Computed values

Ca2GeAs2 [Cmc21] by HSE06 → formation energy per atom -0.87 eV atom⁻¹
C4CrTaTi4 [P3m1] by PET-OMat-S (machine-learned potential) → formation energy per atom -0.56 eV atom⁻¹
MgCd3SeTe3 [Amm2] by r2SCAN → effective mass of electrons 0.12 m0
FeNi4Rh [Amm2], +1% biaxial strain parallel to (001) by PBEsol → longest Fe bond length in the first coordination shell 2.567 angstrom, ε⊥ (normal to the (001) plane) -0.842 %
Mo2V3 [R-3m] by SevenNet-l3i5 (machine-learned potential) → formation energy per atom -0.09 eV atom⁻¹
BaLaP2Pd2 [P-3m1], -1.2% biaxial strain parallel to (0001) by vdW-DF-cx → electronic DOS in a window of about ±0.2 eV centered on the Fermi energy 0.262 states/eV per atom
AlTaZr [P63/mmc] by r2SCAN → formation energy per atom -0.31 eV atom⁻¹
CoLaNSn [P4/nmm] by MACE-MPA-0 (machine-learned potential) → Hill-averaged shear modulus GH 33.89 GPa, polycrystalline Young's modulus (Hill) 91.05 GPa, C11 123.6 GPa, C12 69.23 GPa, C13 89.71 GPa, C33 138.4 GPa